Computed values

VTiH3 (Pmm2) | DFT-r2SCAN | calculated electronic band gap: 0.00 eV
RbZn2Bi2 (I4/mmm) | r2SCAN+rVV10, for its lowest face | γ_s: 0.36 J/m^2 | work function: 1.46 eV
NaPO3NH3 (P6_3) | DFT-r2SCAN | optical dielectric constant: 2.41 | lowest Γ-point optical vibrational wavenumber: 127 1/cm | highest optical phonon frequency for q → 0 including the nonanalytic term: 3130 1/cm | mean polar phonon frequency: 256 1/cm
Zn2RaAs2 (I4/mmm) | r2SCAN+rVV10 | formation energy from the elements: -0.78 eV per atom
GaTeI (Pnma) | r2SCAN+D4 | formation energy from the elements: -0.50 eV per atom
NbNaTeS (P6_3mc), temperature: 300 | Boltzmann equation in PET-MAD, on a structure that the potential relaxed and DFT didn't | MLIP-BTE ⟨κ_lat⟩ at 300 K: 8.18 W/(m·K) | maximum directional lattice thermal conductivity κ_lat at T = 300 K (BTE with MLIP force constants): 11.05 W/(m·K) | lowest principal lattice thermal conductivity (LTC) at 300 K from a phonon BTE calculation with a machine learning potential (MLP): 2.45 W/(m·K) | ratio of largest to smallest principal lattice thermal conductivity at 300 K from the phonon Boltzmann equation with a machine-learnt potential: 4.51 | direction-averaged LTC in the isotopically pure limit at 300 K (MLP-based phonon BTE): 8.39 W/(m·K) | average phonon broadening relative to mode frequency at 300 K from the BTE with a machine-learning force field: 1.0 %
tetragonal AuCsI3 perovskite (I4/mmm) | r2SCAN+rVV10 | conduction-band density of states effective mass: 1.30 m_0 | smallest principal value of the conduction-band effective mass tensor: 0.13 m_0 | interband spacing to the next-higher band at the electron band edge: 2.20 eV | valence-band DOS effective mass: 0.92 m_0 | smallest principal effective mass of holes: 0.13 m_0 | largest principal effective mass of holes: 2.27 m_0
Ba2CdTeO6 (Fm-3m) | DFT-r2SCAN | CBM effective mass: 0.26 m_0